DFT results

Compound, Symmetry, System, Method, Remark, Result
PbSi3C6, "Cm, No. 8", pressurized to 10 GPa, PBEsol, -, volume 10.2 Å³/atom
VMoS4 (vanadium molybdenum sulfide), "Pm, No. 6", -, r2SCAN+D3(BJ), -, density 4.413 g/cm³; mean distance to the nearest neighbour 2.353 Å; lattice constant a 5.505 Å; lattice constant b 3.169 Å; lattice constant c 6.217 Å; β of the conventional cell 107.3 °
NbCu3, I4/mmm, -, optB88-vdW, -, volume 13.7 Å³/atom
In5AlSb6 (indium aluminum antimonide), "P-4m2, No. 115", -, PBEsol, -, volume 33.7 Å³/atom
Cd4SSe3, "P3m1, No. 156", -, PET-OMAD-S (machine-learned potential), -, formation energy -0.58 eV/atom
intermetallic HfAu2, "I4/mmm, No. 139", -, optB88-vdW, -, formation energy -0.64 eV/atom
SrTaN2 (strontium tantalum nitride), "R-3m, No. 166", keeping the CaTaN2 lattice, PBEsol, -, resistivity from phonons at 300 K (in the basal plane) 20.39 μΩ cm; resistivity from phonons at 300 K (along c) 25.83 μΩ cm; electron-phonon coupling constant λ 0.630; electrons' mean free path at 300 K 5.289 nm
Ba2OsBiO6 (barium osmium bismuth oxide), "R-3, No. 148", pressurized to 1.5 GPa, HISS, not the ground state, lowest optical phonon at the zone centre (negative if imaginary) 33.18 cm⁻¹
Li2Be2PSb, "P4mm, No. 99", keeping the Li2Be2PAs lattice, PBEsol, doubtful, static dielectric constant 14.7
IrGe2, Pnnm, -, r2SCAN+rVV10, -, density of states within about 0.2 eV of the Fermi level 0.363 states/eV per atom
intermetallic CoNi2Al3, "P4/mmm, No. 123", -, PBEsol, -, density of states within about 0.2 eV of the Fermi level 0.505 states/eV per atom; shear modulus (Hill average) 88.36 GPa; Young's modulus (Hill average) 227.6 GPa; elastic constant C11 253.4 GPa; elastic constant C12 135.2 GPa; elastic constant C13 151.4 GPa
TaNb5S6, P-31m, -, HSE06, -, bulk modulus 204 GPa